At the r2SCAN+rVV10 level, the perovskite phase of KTaO3 (epitaxial (001) film, -2% in-plane biaxial strain, P4mm symmetry) (remark: not checked against measurements) shows a mean potassium–ligand distance of 2.789 Å, a shortest K bond length of 2.756 Å, an effective co-ordination number of potassium of 11.9, a largest K displacement magnitude u_max from ideal positions of 0.07 Å, a mean tantalum–ligand distance of 1.962 Å and a shortest Ta bond length of 1.907 Å.